Calculated properties

An added Si atom in rhodium silicide [No. 198] (on a Rh site, having kicked out the Rh atom) was studied in PBEsol + dilute-defect thermodynamics (remark: not checked against measurements; a host atom left its site as it relaxed; may not be converged with the cell's size), where its effective formation energy at low temperature (stoichiometric crystal) equals 5.24 eV.
Within r2SCAN + dilute-defect thermodynamics, an added W atom in pentatungsten trisilicide [No. 140] (on a Si site, having kicked out the Si atom) (remark: not checked against measurements; may not be converged with the cell's size) is found to have an effective formation energy at low temperature (stoichiometric crystal) of 5.58 eV.